Computed values

We ran r2SCAN+U on PuCsHCl6 (space group P1) and found that its volume magnetization μ_0M is 0.15 T.

We ran r²SCAN on Fe4Co3 (space group C2/m) and found that its volume magnetization μ_0M is 2.45 T and its spin polarisation at the Fermi level is -32 %.

We ran r²SCAN on Na2Mn2SiSe6 (space group C2/m) and found that its volume magnetization μ_0M is 0.38 T and its spin polarisation at the Fermi level is 100 %.

We ran r²SCAN on the lanthanum cobalt phosphide La2Co12P7 (space group P-6) and found that its volume magnetization μ_0M is 0.42 T and its spin polarisation at the Fermi level is 76 %.

When Cs5Cr2S6 (space group P1) is calculated with r2SCAN+rVV10, the volume magnetization μ_0M is 0.053 T.

When intermetallic MnCu3 (space group Pmmn) is calculated with r²SCAN, the volume magnetization μ_0M is 0.97 T and the spin polarisation at the Fermi level is -13 %.

When the cesium nickel rhodium fluoride CsNiRhF6 (space group P312) is calculated with r2SCAN+U, the volume magnetization μ_0M is 0.14 T.

When Fe3B7O14 (space group Cc) is calculated with r2SCAN+U, the volume magnetization μ_0M is 0.16 T.

When the cerium plutonium phosphide CePuP2 (space group R-3m) is calculated with r²SCAN, the volume magnetization μ_0M is 0.70 T and the spin polarisation at the Fermi level is 90 %.

When the strontium zinc platinum oxide Sr2ZnPtO6 (space group C2/m) is calculated with r²SCAN, the volume magnetization μ_0M is 0.19 T and the spin polarisation at the Fermi level is -98 %.

We ran r²SCAN on intermetallic V5Co8 (space group R-3m) and found that its volume magnetization μ_0M is 0.74 T and its spin polarisation at the Fermi level is -17 %.

We ran r2SCAN+rVV10 on FeTi4Te8 (space group C2/m) and found that its volume magnetization μ_0M is 0.009 T and its spin polarisation at the Fermi level is 15 %.